DFT results

Q: What does PBE0-D3(BJ) give for the gas-phase reaction SnH3(OEt) → SnH3(OH) + C2H4?
A: The modulus of the imaginary harmonic frequency of the transition structure is 1596 cm^-1, the C-H distance of the breaking bond at the TS is 1.531 Å, the O-C distance of the breaking bond at the TS is 1.719 Å and the internuclear distance of the partially formed O-H bond in the activated complex is 1.153 Å.

Q: What does PBE0-D3(BJ) give for the gas-phase reaction P(NEt2)3 + H2O → P(NEt2)2(OH) + HNEt2?
A: The modulus of the imaginary harmonic frequency of the transition structure is 132 cm^-1, the O-H distance of the breaking bond at the TS is 1.923 Å, the P-N distance of the breaking bond at the TS is 2.269 Å, the internuclear distance of the partially formed N-H bond in the activated complex is 1.017 Å and the internuclear distance of the partially formed P-O bond in the activated complex is 1.846 Å.

Q: What does PBE0-D3(BJ) give for the gas-phase reaction Ru(EtCp)2 + H2 → Ru(EtCp)H + EtCpH?
A: The modulus of the imaginary harmonic frequency of the transition structure is 1404 cm^-1, the H···H separation in the TS geometry for the bond undergoing cleavage is 1.252 Å, the Ru-C distance of the breaking bond at the TS is 2.976 Å, the internuclear distance of the partially formed C-H bond in the activated complex is 1.298 Å and the internuclear distance of the partially formed Ru-H bond in the activated complex is 1.678 Å.

Q: What does PBE0-D3(BJ) give for the gas-phase reaction ScCp3 + HF → ScCp2F + CpH?
A: The modulus of the imaginary harmonic frequency of the transition structure is 541 cm^-1, the F-H distance of the breaking bond at the TS is 1.117 Å, the Sc-C distance of the breaking bond at the TS is 3.670 Å, the internuclear distance of the partially formed C-H bond in the activated complex is 1.489 Å and the internuclear distance of the partially formed Sc-F bond in the activated complex is 2.093 Å.

Q: What does PBE0-D3(BJ) give for the gas-phase reaction GeH3(OiPr) → GeH4 + Me2CO?
A: The modulus of the imaginary harmonic frequency of the transition structure is 832 cm^-1, the C-H distance of the breaking bond at the TS is 1.372 Å, the Ge-O distance of the breaking bond at the TS is 2.157 Å and the internuclear distance of the partially formed Ge-H bond in the activated complex is 1.714 Å.

Task: estimate the PBE0-D3(BJ) result for the gas-phase reaction Si(CH3)3(N(C(CH3)(NCH3))(CH3)) → HMe-amd + Si(CH2)(CH3)2 (HMe-amd: N,N'-dimethylacetamidine).
Answer: ν‡ (magnitude of the imaginary frequency) 1131 cm^-1, length of the breaking C-H bond in the transition state 1.696 Å, length of the breaking Si-N bond in the transition state 1.98 Å and nitrogen-hydrogen distance in the activated complex (bond being formed) 1.186 Å

Q: What does PBE0-D3(BJ) give for the gas-phase reaction TeH(NEt2) → Te + HNEt2?
A: The modulus of the imaginary harmonic frequency of the transition structure is 1437 cm^-1, the Te-H distance of the breaking bond at the TS is 1.741 Å, the Te-N distance of the breaking bond at the TS is 2.171 Å and the internuclear distance of the partially formed N-H bond in the activated complex is 1.542 Å.

Task: estimate the ωB97M-V result for the gas-phase reaction Fe(acac)2 + H2O → Fe(OH)(acac) + Hacac (acac: acetylacetonato).
Answer: modulus of the imaginary harmonic frequency of the transition structure 226 cm^-1, O-H distance of the breaking bond at the TS 1.321 Å, Fe-O distance of the breaking bond at the TS 3.732 Å, internuclear distance of the partially formed O-H bond in the activated complex 1.106 Å and internuclear distance of the partially formed Fe-O bond in the activated complex 1.927 Å

Task: estimate the ωB97M-V result for the gas-phase reaction Y(NEtMe)3 + H2O → Y(NEtMe)2(OH) + HNEtMe.
Answer: modulus of the imaginary harmonic frequency of the transition structure 99 cm^-1, O-H distance of the breaking bond at the TS 1.048 Å, Y-N distance of the breaking bond at the TS 2.273 Å, internuclear distance of the partially formed N-H bond in the activated complex 1.647 Å and internuclear distance of the partially formed Y-O bond in the activated complex 2.374 Å

Q: What does PBE0-D3(BJ) give for the gas-phase reaction GaMe2(nPr) → GaHMe2 + propene?
A: The modulus of the imaginary harmonic frequency of the transition structure is 707 cm^-1, the C-H distance of the breaking bond at the TS is 1.696 Å, the Ga-C distance of the breaking bond at the TS is 2.156 Å and the internuclear distance of the partially formed Ga-H bond in the activated complex is 1.672 Å.

Task: estimate the PBE0-D3(BJ) result for the gas-phase reaction SiMe3(NHiPr) → SiMe3(NH2) + propene.
Answer: modulus of the imaginary harmonic frequency of the transition structure 788 cm^-1, C-H distance of the breaking bond at the TS 1.777 Å, N-C distance of the breaking bond at the TS 1.583 Å and internuclear distance of the partially formed N-H bond in the activated complex 1.116 Å

Task: estimate the PBE0-D3(BJ) result for the gas-phase reaction AlH2(dmap) → AlH(CH3N(CH2)CH2CH(CH3)O) + H2 (dmap: 1-dimethylamino-2-propoxide).
Answer: ν‡ (magnitude of the imaginary frequency) 1214 cm^-1, length of the breaking C-H bond in the transition state 1.608 Å, length of the breaking Al-H bond in the transition state 1.817 Å and d(H–H) at the saddle point for the bond being formed 1.003 Å

Task: estimate the PBE0-D3(BJ) result for the gas-phase reaction WCp2H2 + HF → WCp2HF + H2.
Answer: modulus of the imaginary harmonic frequency of the transition structure 837 cm^-1, F-H distance of the breaking bond at the TS 1.483 Å, W-H distance of the breaking bond at the TS 2.232 Å, d‡(H···H), forming bond 0.827 Å and internuclear distance of the partially formed W-F bond in the activated complex 2.502 Å

Q: What does PBE0-D3(BJ) give for the gas-phase reaction Te(OiPr)2 → Te(OH)(OiPr) + propene?
A: The modulus of the imaginary harmonic frequency of the transition structure is 1485 cm^-1, the C-H distance of the breaking bond at the TS is 1.308 Å, the O-C distance of the breaking bond at the TS is 2.098 Å and the internuclear distance of the partially formed O-H bond in the activated complex is 1.329 Å.

Task: estimate the PBE0-D3(BJ) result for the gas-phase reaction AsH2(iBu) → AsH + isobutane.
Answer: modulus of the imaginary harmonic frequency of the transition structure 347 cm^-1, As-H distance of the breaking bond at the TS 1.645 Å, As-C distance of the breaking bond at the TS 2.342 Å and internuclear distance of the partially formed C-H bond in the activated complex 1.288 Å